Crystal; Space group; Case; experiment; Theory; Remark; Work function [eV]
Ag4Al(110); I4/m; t_film = 13.5 Å; -; GGA-PBEsol; -; 4.21
Zr2TiRh3; Immm; (001) surface, 21.9 Å film; -; r2SCAN meta-GGA; -; 3.88
ZrSi2 (zirconium disilicide); Cmcm; (100)-oriented surface, t_film = 9.2 Å; ZrSi2 (Cmcm): work function 3.9 eV; SCAN+rVV10; -; 4.54
Ta3Mo(001); Imma; t_film = 9.2 Å; -; GGA-PBEsol; -; 4.89
Ti2ZnSn(100); I4/mmm; t_film = 8.0 Å; -; r2SCAN+D3(BJ); -; 4.11
Nb6VPt(100); I4/mmm; t_film = 11.4 Å; -; GGA-PBEsol; -; 4.48
LaYAuZn(110); P4mm; t_film = 10.2 Å; -; SCAN+rVV10; -; 3.30
Y2RuCo; -; (110) film, around 7 angstroms thick, outermost cobalt swapped out for platinum; -; GGA-PBEsol; -; 3.87
RuPdGeSi; Pmn21; (100) surface, 9.4 Å film; -; OFR2; -; 4.59
SrIrIn2(001); Cmcm; t_film = 16.1 Å; -; r2SCAN+SOC; -; 3.80
ZrTiS2Se2; P2/m; sheet, 2 layers; -; DFT-LDA; -; 5.84
Sr2Ni3(10-10); P-3m1; t_film = 10.5 Å; -; WC; doubtful: the cells may be in different spin or electronic states, so their differences needn't come from the stated change; 1.93
MgHfZn(100); P4/nmm; t_film = 9.6 Å; -; r2SCAN meta-GGA; -; 3.53
Y2SnN(10-10); P63/mmc; t_film = 15.1 Å; -; GGA-PBEsol; -; 3.29
VCr3; Cmcm; (001) surface, 6.0 Å film; -; HSE06 hybrid DFT; -; 4.93
Y4PtIn3; -; (110) film, film thickness ~10 Å, plane indexed on the ordered lattice, Lu replacing the outermost Y atoms; -; GGA-PBEsol; -; 3.75